{"compound": "rutile tin dioxide", "system": "V(O)-Ga(Sn) associate", "method": "r²SCAN", "remark": "at or just beyond a band edge in HSE06", "(+/0) defect level above the top of the valence band [eV]": 1.88}
{"compound": "lanthanum fluoride selenide", "space_group": "P63/mmc, hexagonal", "system": "Cl(Se)", "method": "r2SCAN with HSE06 band edges", "(+/0) defect level above the top of the valence band [eV]": 2.61, "(+/0) defect level below the bottom of the conduction band [eV]": 0.02}
{"compound": "WMoS4", "space_group": "Amm2", "system": "Nb on Mo's site", "method": "r2SCAN+rVV10 with HSE06 band edges", "(0/-) defect level above the top of the valence band [eV]": 0.10, "(0/-) defect level below the bottom of the conduction band [eV]": 1.43}
{"compound": "Al2GeSe", "space_group": "I-42d, tetragonal", "system": "Ge(Se)", "method": "DD-RSH-CAM", "(0/-) defect level above the top of the valence band [eV]": 0.73, "(0/-) defect level below the bottom of the conduction band [eV]": 1.16, "(-/2-) defect level above the top of the valence band [eV]": 1.11, "(-/2-) defect level below the bottom of the conduction band [eV]": 0.78}
{"compound": "CaTa2O(P4O13)(P2O7)", "space_group": "C2/m", "system": "Li on Ca's site", "method": "DD-RSH-CAM", "remark": "further charges may be stable", "(0/-) defect level above the top of the valence band [eV]": 3.16, "(0/-) defect level below the bottom of the conduction band [eV]": 4.26}
{"compound": "wurtzite beryllium oxide", "space_group": "P63mc, hexagonal", "system": "V(Be)", "method": "HSE06", "(0/-) defect level above the top of the valence band [eV]": 1.82, "(0/-) defect level below the bottom of the conduction band [eV]": 7.75, "(-/2-) defect level above the top of the valence band [eV]": 2.37, "(-/2-) defect level below the bottom of the conduction band [eV]": 7.21}
{"compound": "Ba2MgC6O6N6", "space_group": "R-3, rhombohedral", "system": "H(i)", "method": "r2SCAN with HSE06 band edges", "(+/-) defect level above the top of the valence band [eV]": 3.79, "(+/-) defect level below the bottom of the conduction band [eV]": 1.90}
{"compound": "6H-SiC", "space_group": "P63mc", "system": "Si vacancy, site 2b at 1/3 2/3 0.17", "method": "HSE06", "(2+/+) defect level above the top of the valence band [eV]": 1.43, "(2+/+) defect level below the bottom of the conduction band [eV]": 1.49}
{"compound": "BaZn(CO3)F2", "space_group": "P63/m, hexagonal", "system": "V(F)", "method": "r2SCAN with HSE06 band edges", "remark": "further charges may be stable", "(+/-) defect level above the top of the valence band [eV]": 5.10, "(+/-) defect level below the bottom of the conduction band [eV]": 2.05}
{"compound": "ScVTe2O8", "space_group": "P21/c, monoclinic", "system": "Te(Sc)", "method": "HSE06", "(3+/+) defect level above the top of the valence band [eV]": 1.64, "(3+/+) defect level below the bottom of the conduction band [eV]": 2.35, "(+/0) defect level above the top of the valence band [eV]": 2.61, "(+/0) defect level below the bottom of the conduction band [eV]": 1.38}
{"compound": "orthorhombic distrontium silicide", "system": "Li(Sr), 4c site (0.15, 0.25, 0.58)", "method": "DD-RSH-CAM", "(0/-) defect level above the top of the valence band [eV]": 0.01, "(0/-) defect level below the bottom of the conduction band [eV]": 0.75}
{"compound": "Ga2Si2O7", "space_group": "P21/c, monoclinic", "system": "Ga(i)", "method": "HSE06", "(3+/+) defect level above the top of the valence band [eV]": 3.64, "(3+/+) defect level below the bottom of the conduction band [eV]": 2.19}
{"compound": "strontium tin vanadium oxide SrSnV2O8", "space_group": "C2/c, monoclinic", "system": "Al(Sn)", "method": "r2SCAN with HSE06 band edges", "(0/-) defect level above the top of the valence band [eV]": 1.30, "(0/-) defect level below the bottom of the conduction band [eV]": 3.56}
{"compound": "N-Nb2O5", "space_group": "C2/m", "system": "O vacancy, site 4i at 0.3 0 0.78", "method": "HSE06", "remark": "further charges may be stable; By its imaginary polar vibration the perfect crystal would distort at 0 K, and these numbers are for the undistorted form", "(2+/+) defect level above the top of the valence band [eV]": 2.63, "(2+/+) defect level below the bottom of the conduction band [eV]": 0.51}
{"compound": "8H-zinc sulfide", "system": "H(i)", "method": "HSE06", "(+/-) defect level above the top of the valence band [eV]": 2.21, "(+/-) defect level below the bottom of the conduction band [eV]": 1.17}
{"compound": "Ca3N2", "space_group": "R-3c", "system": "Si on N's site", "method": "DD-RSH-CAM", "(0/-) defect level above the top of the valence band [eV]": 1.40, "(0/-) defect level below the bottom of the conduction band [eV]": 0.62}